Calculated properties

LAK on r²SCAN geometries run on amorphous In-Zn-O with In:Zn = 1:5, O atom (bonded to 4 Zn; 3.35 Å from the defect) at an O vacancy (charge 0; the missing O was bonded to 1 In and 3 Zn; nearest metals Zn at 1.7 Å, Zn at 1.9 Å, Zn at 2.0 Å, In at 2.6 Å and Zn at 3.1 Å) (remark: such values missed their lab check; a learned potential made the glass; it may ionize in a larger cell) finished: ¹⁷O quadrupole coupling constant (C_Q) = -2.25 MHz
PBEsol run on nickel monosilicide (space group Pnma), randomly distributed F_Si substitutional defects, c = 6.2/100 per lattice site, or 12% relative to Si sites only (remark: many defects may have changed form on relaxing; a cell changed shape, which a film might not allow) finished: typical nearest-neighbour F–F separation = 2.67 Å, typical distance d(F–Si) to the closest Si atom = 2.86 Å, typical distance d(F–Ni) to the closest Ni atom = 2.01 Å, typical nearest-neighbour Si–Si separation = 2.59 Å, typical distance d(Si–Ni) to the closest Ni atom = 2.27 Å, typical nearest-neighbour Ni–Ni separation = 2.63 Å
r²SCAN+rVV10 run on amorphous SiOCN containing 11 atomic percent hydrogen (modeled as Si40O40N18C10H14), reaction Si-N + CH3OH → Si-OCH3 + H-N of one molecule with one Si-N bond, at one 1.78 Å bond picked as typical, with the attacked Si bonded to 1 O, 2 N and 1 C, and the leaving N to 3 Si at angles of 109° and 126° to the bond, with the molecule beside it, before it reacts (remark: the glass is a bond-switching model) finished: Bader charge on the attacked Si atom = 3.05 e, Bader charge of the leaving nitrogen = -2.29 e, partial charge (Bader) on the molecule's O = -1.19 e, atoms-in-molecules (AIM) net charge of the transferred hydrogen = 0.63 e
HSE06 run on monoclinic HfO2 (space group P21/c), F on O's site next to Lu on Hf's site, charge -1, spin 1/2, on the O site with 3 Hf at a mean 2.08 Å, about C1 symmetry, nucleus: Hf with 7 O at 2.05 to 2.24 Å, 3.38 Å from the atom with the most spin (remark: hardly checked against measurements for such a metal; the orbital term is left out, and may be large; the isotropic part lacks core polarization) finished: ¹⁷⁷Hf principal hyperfine coupling constant (smallest in magnitude) = 17.1 MHz, principal component of A(¹⁷⁷Hf) with the second-largest magnitude = 19.9 MHz, principal component of A(¹⁷⁷Hf) with the largest absolute value = 20.1 MHz
HSE06 ΔSCF on r²SCAN+rVV10 geometries run on hydroxyl-terminated α-Al2O3(0001) at a bridging OH coverage of 15.3 nm⁻², C atom (in a molecule with no bond to the surface; bonded to O and 2 C; one of 2 alike) of intact adsorbed 2,2,6,6-tetramethyl-3,5-heptanedione (enol), 0.73 nm⁻² coverage (remark: its lab check passed, but had no case like this; less sure, as electrons probably drifted into a level that the hole pulls down) finished: EB(C 1s) (adsorbate-free surface E_vac = 0, calibrated to one experimental line) = 292.16 eV
rev-vdW-DF2//r²SCAN+rVV10 run on O3 on alpha-cristobalite SiO2(101) bearing 4.9 surface NH2 groups per nm², coverage 0.61 per nm², reacted: split into NOH2 (with NH2 from the surface, unbound) and O2 (on Si), 1 O-O bond opened (remark: not checked against measurements; the surface is metastable, as it has a lower form; other products may be lower) finished: adsorption energy with surface reaction, referenced to the gas-phase molecule (exothermic negative) = -1.19 eV
rev-vdW-DF2 run on Si(100)-(2×1), with one NH2 and one H on each dimer, and every NH2 on the same side of the row, band of the C-C stretch of CH3 bonded to C (mixed with the N-C stretch of CH2 bonded to C and N; the lower in wavenumber of 2 such; 2 modes per cell) at the reacting site after the step N-H* + Hf(NEtMe)4 → N-Hf(NEtMe)3* + HNEtMe, 1.2 nm² cell (remark: the product may have lower forms) finished: average length of the bonds undergoing the stretching vibration = 1.535 Å
HSE06 run on zirconium silicate (space group I41/amd), point defect N_O, total magnetization (μB): 1 for q = +2, 0 for q = +1, metastable minimum for q = +2 (remark: one charge is never the lowest (negative U); the same atoms are lower as another defect) finished: E(2+/+) - E_VBM = 0.99 eV, E_CBM - E(2+/+) = 5.47 eV
HSE06 at r²SCAN's lattice run on wurtzite GaN (space group P63mc), F on N's site next to Sc on Ga's site, charge +2, Cs symmetry, local vibrational mode: the only one, mainly a stretch of Sc-F, in a phonon gap (remark: its lab check passed, but had no case like this) finished: ω_harm = 422 1/cm
PBE0-D3(BJ)/SMD//B3LYP-D4 run on reaction of Si(OH)3–NHSi(CH3)3 (model compound for SiCN) with HF and the H3O⁺ ion that cleaves the Si–N linkage in water, 3 additional explicit water molecules, 1 M preassociated etchant, associative pathway (remark: this method missed its lab check) finished: Gibbs free energy of the reactant complex relative to the separated reactants at 25 °C = -12.9 kJ mol⁻¹, Gibbs free energy of the first transition state (Si-F bond formation) relative to the separated reactants at 25 °C = 11.4 kJ mol⁻¹, Gibbs free energy change for forming the intermediate adduct from the separated reactants at 25 °C = -36.6 kJ mol⁻¹, relative free energy of TS2 at 25 °C (Si-N cleavage, separated reactants taken as zero) = -2.9 kJ mol⁻¹, Gibbs free energy of the product complex relative to the separated reactants at 25 °C = -91.0 kJ mol⁻¹
rev-vdW-DF2 run on bare hexagonal La2O3(0001), band of the antisymmetric La-O stretch of O bonded to three La and Mo (mixed with the La-O stretch of O bonded to La and Mo; 2 modes per cell) at the reacting site after the step MoO2Cl2 → MoO2Cl* + Cl*, 1.2 nm² cell (remark: such values missed their lab check in r2SCAN+rVV10; the product may have lower forms; less sure, as it couples to atoms that were held) finished: intensity-weighted average harmonic wavenumber = 479 1/cm
rev-vdW-DF2 with HSE06 band edges run on CdMg3Te4 (space group P-43m), point defect Zn_i, ordered compound, μi set to the pure elements (remark: a lower state may be missing; not checked against measurements) finished: ΔHf (EF = E_VBM + Eg/2) = 1.31 eV, defect charge state q (EF at midgap) = 2 e
rev-vdW-DF2 run on the reaction Cu(C2H5)* → Cu* + C2H5* on Al/Cu-terminated θ-CuAl2(101) (remark: this method missed its lab check) finished: reaction barrier measured from the adsorbed reactant = 0.02 eV
r²SCAN with HSE06 band edges run on ceria (cerium dioxide), point defect Sr_Ce, each chemical potential set to the energy per atom of the pure element (remark: not checked against measurements) finished: ΔHf (EF = E_VBM + Eg/2) = 5.14 eV, defect charge state q (EF at midgap) = -2 e
PBEsol ΔSCF on r²SCAN+rVV10 geometries run on Si0.5Ge0.5(100)-(2×1):H with one H per dimer atom, C atom (in CH3Zn; bonded to 3 H and Zn) of reacted ZnMe2 (split into CH3Zn (on Ge) and CH3 (on Si)), 0.82 nm⁻² coverage (remark: not checked against measurements; one random arrangement of the alloy; other products may be lower; a charge-transfer final state, so the main line may lie higher) finished: core-level C 1s binding-energy shift (relative to C bonded to 3 H and Zn in gaseous ZnMe2) = -1.04 eV
RPBE + harmonic transition-state theory on rescaled r²SCAN geometries and vibrations run on trimolybdenum silicide (space group Pm-3n), nitrogen hopping between interstitial positions, p(N2) = 1 bar, dilute-solution approximation, compound formation neglected (remark: not checked against measurements) finished: log₁₀[Φ/(atoms m⁻¹ s⁻¹)] at 100 °C = -25.7, log₁₀[Φ/(atoms m⁻¹ s⁻¹)] at 400 °C = -6.1, log₁₀[Φ/(atoms m⁻¹ s⁻¹)] at 800 °C = 3.0
r²SCAN+rVV10 run on GeSe (amorphous), reaction Ge-Ge + HF → Ge-F + H-Ge of one molecule with one Ge-Ge bond, one selected 2.62 Å bond with a low TS, the attacked Ge bonded to 2 Se and 2 Ge, the leaving Ge bonded to 1 Se and 2 Ge at 81° and 101° to the bond (remark: a learned potential made the glass; other bonds change too) finished: ΔE_ZPE at the TS (vs. free gas + empty glass) = -0.09 eV, ZPVE contribution to the reaction energy ΔEr (w.r.t. the gas-phase reactant and guest-free glass) = -0.01 eV
r²SCAN ΔSCF on r²SCAN+rVV10 geometries run on pristine copper (110) substrate, O atom (in CO; bonded to C) of the adsorbed product of the step CoCp(CO)2 → Co(C5H5)(CO)* + CO*, 0.93 nm⁻² coverage (remark: its lab check passed, but had no case like this; the product may have lower forms) finished: O 1s binding energy (referenced to the Fermi level, calibrated to one measured line) = 532.90 eV
LC-ωPBE run on N3≡Ga• dangling bond near the SiO2/GaN polar-face interfaces, 0.7 Å into the GaN from interface 1, the Ga face, (0001), of GaN against SiO2, total charge 0, reaction: Ga• + H2S → Ga-SH + H (remark: one path at one site in one model; the dangling bond's spin starts on another atom; the released atom ends up bonded, not free; not checked against measurements) finished: EIS relative to neutral DB + H2S(g) = 0.27 eV, relative energy of the final state (zero: separated neutral dangling bond and H2S gas molecule) = 0.88 eV
PBEsol on HSE06 geometries run on IGZO (space group P2/m), nearest-neighbor Li_Zn–Sn_Ga pair, Ga and Zn ordered in rows, charge +1, spin 1/2, about C1 symmetry, nucleus: Ga with 5 O at 1.86 to 2.10 Å, 1.98 Å from the atom with the most spin (remark: the isotropic part lacks core polarization) finished: Fermi contact term for ⁶⁹Ga = -49.5 MHz, ⁶⁹Ga anisotropic hyperfine parameter b (A∥ = a + 2b) = -0.75 MHz
r2SCAN run on amorphous In-Ga-O with In:Ga = 1:2, Ga atom (neighbours O at 1.83, 1.84 and 1.86 Å; H at 1.63 Å; nearest metal Ga at 2.84 Å; 1.63 Å from the defect) at an O vacancy holding one H (charge +1; as H on metal; the missing O was bonded to 2 In and 2 Ga; nearest metals Ga at 1.9 Å, In at 2.1 Å, In at 2.3 Å, Ga at 2.5 Å and Ga at 3.7 Å) (remark: not checked against measurements; a learned potential made the glass; the structure isn't a minimum in HSE06; without the cell's charged background, about 0.2 eV higher per unit of positive charge; with the core hole its sign may differ) finished: Ga 1s XPS binding energy shift (initial-state approximation) referenced to the mean of all Ga sites in the defect-free film = 0.43 eV, initial-state chemical shift of the Ga 1s XPS binding energy from the same atom's defect-free value = 0.17 eV
ωB97X-D3(BJ) run on the gas-phase abstraction Sc(Me-amd)3 + CH3 → Sc(CH3NC(CH2)NCH3)(Me-amd)2 + CH4, Me-amd: N,N'-dimethylacetamidinate finished: entropy of reaction at 298 K and 1 bar = 9.8 J/(mol K), ZPE contribution to the enthalpy of reaction = 1.6 kJ mol⁻¹
transition-state theory on rev-vdW-DF2//r²SCAN+rVV10 run on bare Al(111), etch step CH3F(g) → CH3 (on 1 Al) + F (on 1 Al) (CH3F breaking its C-F bond), 1.10 nm² cell (remark: not checked against measurements) finished: log10 of the rate in s⁻¹ at which a free site reacts over the barrier with the gas at 1 Torr, 25 °C = -2.5, log10 of the rate in s⁻¹ at which a free site reacts over the barrier with the gas at 1 Torr, 250 °C = 0.1, log10 of the rate in s⁻¹ at which a free site reacts over the barrier with the gas at 1 Torr, 600 °C = 1.7, common logarithm of the elementary-step rate constant in s⁻¹ at 25 °C, referenced to the adsorbed state = 4.5, common logarithm of the elementary-step rate constant in s⁻¹ at 250 °C, referenced to the adsorbed state = 7.9
RPBE//rev-vdW-DF2 run on reaction Mo(N(CH3)2)3(NH)* → Mo(N(CH3)2)2(NH)* + N(CH3)2* on Mo/N-terminated β-Mo2N(001) finished: reaction barrier measured from the adsorbed reactant = 0.71 eV
ωB97M-V//ωB97X-D3(BJ) run on gas-phase reaction Hf(CH3)2Cp2 + HOSiH2OSiH2OH → Hf(OSiH2OSiH2OH)(CH3)2Cp + CpH, path: direct proton transfer from the second OH; second reactant: a molecular model of a pair of neighbouring silanols; surface modeled: silica (remark: not checked against measurements; part of the path wasn't followed, so the barrier may be higher) finished: relative enthalpy ΔH of the singlet TS in step 1 of 2 at 298 K (separated reactants as zero) = 46.1 kJ mol⁻¹
PBEsol + harmonic transition-state theory on rescaled r²SCAN geometries and vibrations run on vanadium carbide (space group Fm-3m), fluorine hopping between interstitial positions, F on the C sublattice in equilibrium, displaced C ejected, ambient 1 bar of F2, dilute-limit, compound formation neglected (remark: not checked against measurements; run without spin, though r2SCAN would give the crystal moments; the small cell strains the saddle, raising its energy; a lower path may have been missed) finished: log₁₀[Φ/(atoms m⁻¹ s⁻¹)] at 100 °C = -35.8, log₁₀[Φ/(atoms m⁻¹ s⁻¹)] at 400 °C = -11.2, log₁₀[Φ/(atoms m⁻¹ s⁻¹)] at 800 °C = 0.2
PBEsol on HSE06 geometries run on 4H-silicon carbide, point defect Be_C, 4H polytype, charge -1, spin 1/2, on the quasi-cubic site of C, about Cs symmetry, nucleus: Si with 4 C at 1.86 to 1.90 Å, 4.81 Å from the atom with the most spin, mean of 2 alike finished: Voronoi atomic spin population ρ = 0.006 electrons
LAK on r²SCAN geometries run on amorphous In-Zn-O with In:Zn = 5:1, O atom (bonded to 4 In; 3.43 Å from the defect) at interstitial H (charge -1; as a hydroxyl; nearest metals Zn at 2.2 Å, In at 2.3 Å, In at 2.6 Å, In at 2.8 Å and In at 3.4 Å) (remark: such values missed their lab check; a learned potential made the glass; it may ionize in a larger cell; metals trap two of the electrons, and in HSE06 such forms are almost never as stable as charge +1; the sign means little, as η is near 1) finished: ¹⁷O quadrupole coupling constant (C_Q) = 1.39 MHz
r²SCAN+rVV10 run on β-Si3N4(0001) functionalized with NH2 at 6.0/nm² and NH at 6.0/nm², band of the Si-N stretch of NH bonded to Hf and Si (one mode per cell) at the reacting site before the step N-Hf(NH2)(NEtMe)2* + NH3 → N-Hf(NH2)2(NEtMe)* + HNEtMe (earlier: Hf(NEtMe)4 binds at N-H and loses NEtMe as HNEtMe, then NH3 replaces the grafted group's NEtMe with NH2, releasing HNEtMe), computational cell 1.5 nm² in area finished: average length of the bonds undergoing the stretching vibration = 1.702 Å, Cartesian harmonic force constant k coupling the two atoms along their bond = 21.3 eV/Å², contribution of the assigned motion to the band = 45 %
HSE06 on r²SCAN+rVV10 geometries run on Gd-doped monoclinic HfO2 (P21/c) with Gd on 6.25% of cation sites and charge-compensating vacancies on 1.56% of O sites, -2% biaxial strain relative to the polar phase's (001) plane, lowest-energy orientation for this phase, one Hf30Gd2O63 SQS cell (remark: not checked against measurements; 4f levels left out) finished: highest occupied level relative to that of the polar Pca2_1 film, aligned at the anions = -0.08 eV, CBM position referenced to the CBM of the polar Pca21 film, using anion alignment = 0.43 eV
r²SCAN+rVV10//rev-vdW-DF2 run on reaction Pt(MeCp)(CH3)3(g) + 3/8 CH3OH(g) → Pt(s) + cyclo[C(CH2)CHCHCHCH](g) + 3/2 C2H2(g) + 3/8 CO(g) + 17/4 H2(g) (remark: this method missed its lab check, putting depositions too far uphill) finished: electronic reaction energy ΔEr = 6.08 eV, Gibbs free energy of reaction at 200 °C and 1 bar partial pressure of each gas = 1.57 eV, Gibbs free energy of reaction at 300 °C and 1 bar partial pressure of each gas = 0.84 eV, Gibbs free energy of reaction at 400 °C and 1 bar partial pressure of each gas = 0.10 eV
r²SCAN ΔSCF on r²SCAN+rVV10 geometries run on clean (100) surface of TiN, Cl atom (in Cl3Ti; bonded to Ti, and to Ti of the surface; one of 3 alike) of the adsorbed product of the step TiCl4 → TiCl3* + Cl*, 0.86 nm⁻² coverage (remark: not checked against measurements; not fully relaxed in its magnetic state; the product may have lower forms) finished: BE(Cl 2p3/2) + Φ(adsorbate-free surface) − BE(Cl 2p3/2, Cl bonded to Ti in TiCl4 gas) = -4.09 eV, Cl 2p3/2 BE shift, initial-state part (adsorbate-free surface WF added, reference: Cl bonded to Ti in gas-phase TiCl4) = -1.70 eV, Cl 2p3/2 BE shift due to final-state effects, referenced to Cl bound to Ti in TiCl4 vapor (WF of the adsorbate-free surface added to the BE) = -2.39 eV